Computed values

We ran rev-vdW-DF2 on CGaMnV (P-6m2, No. 187) and found that its calculated energy band gap is 0.00 eV.

When C2HI5 (Pnma) (at 1.5 GPa) is calculated with HSE06+D3(BJ), the calculated minimum direct band gap is 2.056 eV and the hole effective mass (harmonic mean over directions) is 1.415 m_0.

When CaHf3O9Pb2 (Cmmm, No. 65) (at 4.5 GPa) is calculated with r²SCAN, the a is 5.768 Å, the lattice parameter b is 17.26 Å, the unit-cell parameter c is 4.060 Å, the density is 9.319 g cm⁻³, the mean nearest-neighbour (NN) spacing is 2.168 Å and the shortest Hf–neighbor distance in the first coordination shell is 2.024 Å.

When Ac2FeNaSe6 (Fm-3m, No. 225) is calculated with HSE (remark: doubtful: it includes the strain energy of another functional's geometry), the E_form is -1.13 eV per atom.

When In2S2Se (R-3m) is calculated with rev-vdW-DF2, the elastic stiffness constant C33 is 36.95 GPa, the elastic stiffness constant C44 is 15.57 GPa and the Voigt-Reuss-Hill Poisson ratio ν_VRH is 0.253.

When Ge2SeTe (P4/mmm, No. 123) (-1% uniaxial strain along [110]) is calculated with r²SCAN+rVV10, the a is 4.066 Å, the unit-cell parameter c is 5.782 Å, the density is 6.112 g cm⁻³, the mean nearest-neighbour (NN) spacing is 2.861 Å, the shortest Te–neighbor distance in the first coordination shell is 2.861 Å and the first-shell Te bond distance (max.) is 2.891 Å.

We ran HSE06+D3(BJ) on S5Sn3Te (P3m1, No. 156) (on the lattice of Zr3S5Te) and found that its density of states within about 0.2 eV of the Fermi energy is 0.102 states/eV per atom.

When LaOScTe2 (P4/nmm, No. 129) is calculated with GGA-PBEsol, the density of states within about 0.2 eV of the Fermi energy is 0.270 states/eV per atom.

When LuSe2 (C2/m, No. 12) is calculated with HSE, the calculated minimum direct band gap is 2.330 eV.

We ran WC on CoGeIrSc (F-43m, No. 216) and found that its density of states within about 0.2 eV of the Fermi energy is 0.338 states/eV per atom, its mean Fermi velocity ⟨vF⟩ is 4.338 10⁵ m/s, its spin polarisation near the Fermi level is 87.94 % and its largest local spin magnetic moment μ_spin is 0.994 μB.

We ran GGA-PBEsol on Cu4GeMg2S6Se2Si (Cm, No. 8) (at 5 GPa) and found that its hole effective mass (harmonic mean over directions) is 0.505 m_0.

We ran PET-OMat-S (machine-learned potential) on AlCuMg2Se4 (I-42m, No. 121) and found that its Voigt–Reuss–Hill shear modulus is 22.06 GPa, its E_Hill is 58.22 GPa, its elastic stiffness constant C11 is 71.92 GPa, its elastic stiffness constant C12 is 44.08 GPa, its elastic stiffness constant C13 is 44.27 GPa and its elastic stiffness constant C33 is 75.10 GPa.